Computed values

1. KNaTeBr6 (P312), (11-20) surface, 14.7 Å film: HISS (remark: doubtful: it includes the strain energy of another functional's geometry) surface energy γ 0.19 J/m²
2. triclinic CrZnSF5 (P1), Ga on the Zn site (4-fold site), 1 in 4: rMS-RPBEl (remark: doubtful: the run may have ended in a false, metastable or unconverged electronic or spin state) cell spin magnetic moment 13 Bohr magnetons
3. monoclinic Fe3CoNi6(0 1 0) surface (P21/m), 8.0 Å film: HSE06 (remark: doubtful: it includes the strain energy of another functional's geometry) surface energy γ 1.77 J/m²
4. tetragonal AgCuZnSnTe4 (I-4): r²SCAN cell parameter a 6.274 Å, c-axis length 12.39 Å